Compound	Symmetry	System	Method	Result
La3Pd6Al2	#229	-	r²SCAN	crystal density 8.13 g cm⁻³; energy above the convex hull of competing phases 35 meV atom⁻¹; E_coh 4.83 eV atom⁻¹; density of states at the Fermi level 0.38 per eV per atom
Mn2Pd3CuIn2	#160	-	r²SCAN	total magnetic moment per atom 1.10 Bohr magnetons per atom
Ba8Zr7TiO24	Pm-3m	element: Ti	r²SCAN, harmonic	softest optical mode frequency at the Γ point (r2SCAN, negative for an unstable mode) -92 cm⁻¹; highest Γ-point phonon frequency without LO-TO splitting (r2SCAN) 813 cm⁻¹; ω_min at cell-doubling q-points (r2SCAN, negative if imaginary) -86 cm⁻¹; largest-magnitude imaginary frequency in the r2SCAN phonon spectrum (shown as negative, 0 if none) -92 cm⁻¹; highest phonon frequency calculated with r2SCAN 813 cm⁻¹
YS2	P21/c	-	HSE06	calculated Eg 1.13 eV
Cu3GeS4(001) surface	#121	-	r²SCAN	work function φ 5.66 eV
Mn3Ni20P6	Fm-3m	(111) surface	r²SCAN	work function φ 4.92 eV
MgBeTe2	I-42d	-	HSE06+D3	total magnetic moment per atom 0.00 Bohr magnetons per atom
Y3ZnGa2	#63	-	r²SCAN	atomic volume 23.8 Å3/atom